Q: What does BEEF-vdW give for HfZrSnC (P-6m2)?
A: The E$_{form}$ is -0.8 eV per atom.

Task: estimate the RPA@r²SCAN result for NaBeN (P6$_3$/mmc, #194).
Answer: E$_{form}$ -0.7 eV per atom

Q: What does DFT-r2SCAN give for LaYMo2N6 (Amm2)?
A: The E$_{form}$ is -1.1 eV per atom.

Task: estimate the PET-OMAD-S (machine-learned potential) result for In4AlSb5 (I-4m2).
Answer: E$_{form}$ -0.1 eV per atom

Task: estimate the AM05 result for La$_3$Ge (I4/mmm, #139).
Answer: E$_{form}$ -0.4 eV per atom

Q: What does DFT-HSE06 give for LaAgSeTe (R-3m, #166)?
A: The E$_{form}$ is -1.4 eV per atom.

Task: estimate the DFT-PBEsol result for Cs$_2$CdCl$_2$Br$_2$ (I4/mmm, #139).
Answer: E$_{form}$ -1.6 eV per atom

Q: What does PET-OMAD-S (machine-learned potential) give for NaZnSeH (R-3m)?
A: The E$_{form}$ is -0.6 eV per atom.

Task: estimate the PET-MAD-S 1.6 (machine-learned potential) result for BaSeI (Immm, #71).
Answer: E$_{form}$ -2.0 eV per atom

Task: estimate the SCAN+rVV10 result for Nb$_2$Pt$_3$ (I4/mmm, #139).
Answer: E$_{form}$ -0.8 eV per atom

Q: What does SevenNet-0 (machine-learned potential) give for CoSn$_2$ (I4/mcm, #140)?
A: The E$_{form}$ is -0.1 eV per atom.

Task: estimate the DFT-r2SCAN result for ordered KCuS$_{0.5}$Se$_{0.5}$ (Amm2, #38).
Answer: E$_{form}$ -0.8 eV per atom

Task: estimate the SOGGA result for Ge2In2Te5 (P-3m1) (remark: doubtful: it includes the strain energy of another functional's geometry).
Answer: E$_{form}$ -0.2 eV per atom

Task: estimate the DFT-HSE06 result for ScAlPAs (Cm, #8).
Answer: E$_{form}$ -0.8 eV per atom

Task: estimate the SevenNet-0 (machine-learned potential) result for Y$_3$RuZn$_2$ (P4/mmm, #123).
Answer: E$_{form}$ -0.4 eV per atom

Q: What does DFT-PBEsol give for Mg3Mn2HgS6 (P3m1) (remark: not the ground state)?
A: The E$_{form}$ is -0.9 eV per atom.

Task: estimate the DFT-HSE06 result for Sc$_2$RuPd (P4/mmm, #123).
Answer: E$_{form}$ -1.0 eV per atom

Task: estimate the BEEF-vdW result for chalcopyrite CuGaS$_2$.
Answer: E$_{form}$ -0.6 eV per atom

Q: What does r²SCAN+D3(BJ)-ATM give for BaAl2Se2Te2 (Cccm)?
A: The E$_{form}$ is -1.3 eV per atom.

Task: estimate the PET-OMat-S+D3(BJ) (machine-learned potential) result for Cu$_2$GeCl$_6$ (R-3, #148).
Answer: E$_{form}$ -0.9 eV per atom

Q: What does r²SCAN+SOC give for BaPtZn$_2$Ge (I4mm, #107)?
A: The E$_{form}$ is -0.6 eV per atom.

Q: What does DFT-r2SCAN give for Ag$_2$ZnSiSTe$_3$ (Cm, #8)?
A: The E$_{form}$ is -0.3 eV per atom.

Q: What does r²SCAN+rVV10 give for Na$_2$MnGeS$_4$ (I-4, #82)?
A: The E$_{form}$ is -1.1 eV per atom.

Task: estimate the r²SCAN+D3(BJ) result for A15 V$_3$Sn.
Answer: E$_{form}$ -0.1 eV per atom
In experiments on it, the formation enthalpy is -66.9 kJ/mol (cubic, 298 K).

Task: estimate the LAK result for ZrAuGe$_2$ (P4/mmm, #123).
Answer: E$_{form}$ -0.2 eV per atom

Q: What does DFT (LDA) give for GeSi9 (R3m) (remark: doubtful: it includes the strain energy of another functional's geometry)?
A: The E$_{form}$ is 0.0 eV per atom.

Task: estimate the DFT-PBEsol result for CsLuTe$_2$ (R-3m, #166).
Answer: E$_{form}$ -1.3 eV per atom

Task: estimate the DFT-PBEsol result for BaAgSn (P4/nmm, #129).
Answer: E$_{form}$ -0.5 eV per atom

Q: What does DFT-PBEsol give for ordered InP$_{0.25}$As$_{0.75}$ (I-42m, #121)?
A: The E$_{form}$ is -0.2 eV per atom.

Q: What does DFT-r2SCAN give for VMoAs2 (P-3m1)?
A: The E$_{form}$ is -0.4 eV per atom.

Task: estimate the DFT-r2SCAN result for HfZrCS (R3m, #160).
Answer: E$_{form}$ -1.6 eV per atom

Q: What does DFT-r2SCAN give for Mg$_2$BiAsP$_2$ (P1, #1)?
A: The E$_{form}$ is -0.3 eV per atom.